- TiCl$_4$* + SiH$_3$* → TiCl$_3$* + SiH$_3$Cl* on C54-TiSi$_2$(111) (Si termination): optB88-vdW//rev-vdW-DF2 (remark: this method puts whole depositions too far uphill; a pose with a barely broken bond is lower) reaction energy E$_{rxn}$, non-interacting separate adsorbates 0.16 eV
- a-SiO$_2$ with a surface OH coverage of 4.1 per nm², reaction O-H* + Ru(EtCp)(dmpd) → O-Ru(EtCp)* + Hdmpd (Ru(EtCp)(dmpd) = (2,4-dimethylpentadienyl)(ethylcyclopentadienyl)ruthenium) at a full inhibitor layer of bis(dimethylamino)dimethylsilane (bound by SiMe2(NMe2)2 + H* → SiC4H12N* + C2H7N; 2.1 per nm²), less one molecule per cell,, in-plane cell area 1.45 nm²: HSE06-D3(BJ)//r2SCAN+rVV10 (remark: not checked against measurements; one patch of a glass that a learned potential made; the reference layer relaxed to a lower form; the slab has a lower form) final-state energy with products adsorbed, relative to reactants at infinite separation 0.12 eV, ΔE, separated reactants → separated products 1.07 eV
- a-Ta$_2$O$_5$ with a surface OH coverage of 4.7 per nm², reaction [C2H5O]* + Ru(tmm)(CO)3 → [C2H5O]Ru(tmm)(CO)2* + CO (Ru(tmm)(CO)3 = tricarbonyl(trimethylenemethane)ruthenium) at a full inhibitor layer of ethanol (bound by EtOH + OH* → C2H5O* + H2O; 4.7 per nm²), less one molecule per cell,, in-plane cell area 1.27 nm²: HSE06-D3(BJ)//r2SCAN+rVV10 (remark: not checked against measurements; one patch of a glass that a learned potential made; the slab has a lower form) final-state energy with products adsorbed, relative to reactants at infinite separation 0.90 eV, ΔE, separated reactants → separated products 1.06 eV
- surface reaction NCCHO_ads → HCO_ads + CN_ads over Cu(111): rev-vdW-DF2 (remark: not checked against measurements) reaction energy E$_{rxn}$, non-interacting separate adsorbates 0.11 eV
- the reaction SiCl3CH3* → SiCl2CH3* + Cl* on Ni-terminated δ-Ni2Si(100) (axes b < a < c): RPBE//rev-vdW-DF2 (remark: not checked against measurements) reaction energy E$_{rxn}$, non-interacting separate adsorbates -0.66 eV
- surface reaction CH$_2$CO_ads → CH$_2$_ads + CO_ads over Ru(10$\bar{1}$1): optB88-vdW//rev-vdW-DF2 (remark: not checked against measurements) reaction energy E$_{rxn}$, non-interacting separate adsorbates -0.41 eV
- the reaction SiCl2* → SiCl* + Cl* on Rh(211): r2SCAN+rVV10//rev-vdW-DF2 (remark: not checked against measurements; the slab's lower magnetic state isn't used) reaction energy E$_{rxn}$, non-interacting separate adsorbates -1.34 eV
- cyclo[C(CH$_2$CH$_3$)(SiI$_2$)CHCHCHCH]* decomposition to adsorbed ethylcyclopentadienyl and SiI$_2$* over Ni/Si-terminated NiSi(111): r2SCAN+rVV10//rev-vdW-DF2 (remark: not checked against measurements; the surface itself rearranges; a bond is so stretched that an adsorbate may be little more than its pieces) reaction energy E$_{rxn}$, non-interacting separate adsorbates -0.95 eV
- H-transfer step from adsorbed CH$_2$CHCHCHO to the Ir(211) surface, CH$_2$CHCHCHO* → CH$_2$CHCHCO* + H*: RPBE//rev-vdW-DF2 (remark: not checked against measurements) reaction energy E$_{rxn}$, non-interacting separate adsorbates -0.09 eV
- hydroxylated monoclinic ZrO2(-111), with 4.5 bridging OH per nm², reaction O-H* + Hf(NMe2)4 → O-Hf(NMe2)3* + HNMe2 (Hf(NMe2)4 = tetrakis(dimethylamido)hafnium) at a full inhibitor layer of butanal (bound by butanal + H* → C4H9O*; 3.0 per nm²), 1.33 nm² cell: HSE06-D3(BJ)//r2SCAN+rVV10 (remark: not checked against measurements) final-state energy with products adsorbed, relative to reactants at infinite separation -1.04 eV
- bond scission of adsorbed CH$_2$C(CH$_2$)N that gives CH$_2$CN* and CH$_2$* on the Si-terminated (111) surface of CoSi$_2$: r2SCAN+rVV10//rev-vdW-DF2 (remark: not checked against measurements) reaction energy E$_{rxn}$, non-interacting separate adsorbates 0.73 eV
- Si$_{27}$C$_{18}$O$_{45}$H$_{54}$ supercell representing low-k OSG (SiCOH) with 2 terminal methyls per 3 Si, reaction Si-O + CH3OH → Si-OCH3 + H-O of one molecule with one Si-O bond, attack at Si 4-fold coordinated by O, leaving O 2-fold coordinated by Si with a 126° bond angle, one 1.63 Å bond chosen for low TS and product energies: r2SCAN on r2SCAN+rVV10 geometries (remark: the same calculation in r2SCAN+rVV10 missed its lab check on reaction energies; the glass is a bond-switching model) Δ$_r$E relative to the infinitely separated molecule and glass, negative if exoergic -0.27 eV